| crystal | system | functional | Hirshfeld charge on Sn [e] | sum of Hirshfeld atomic charges within each CH3 ligand [e] | q_Hirsh(NiPr₂) [e] | Hirshfeld ρ_s(Sn) | Hirshfeld N_α − N_β for each methyl ligand | spin population on the N(iPr)2 ligand (Hirshfeld) |
|---|---|---|---|---|---|---|---|---|
| gaseous SnMe3(NiPr2)⁺ | doublet, cation of: (diisopropylamido)trimethyltin | ωB97X-D3(BJ) | 0.60 | -0.04 | 0.51 | 0.02 | 0 | 0.96 |